- Ni(CH3C(CH2)CH3)Cl adsorbed on Al/Ni-terminated NiAl(110): rev-vdW-DF2 shortest bond from adsorbate Ni to surface Al 2.41 Å, shortest bond from adsorbate Ni to surface Ni 2.48 Å, shortest bond from adsorbate Cl to surface Al 2.31 Å, longest Ni-C bond length within the adsorbate 2.04 Å, longest C-C bond length within the adsorbate 1.51 Å, Ni-Cl bond length within the adsorbate 2.28 Å